Simulation summary

- MgPd3P2 [C2/m]: HSE06 with spin-orbit coupling calculated band gap 0.00 eV
- orthorhombic SiAsS [Pnna]: vdW-DF3-opt2 volume 22.8 Å³ per atom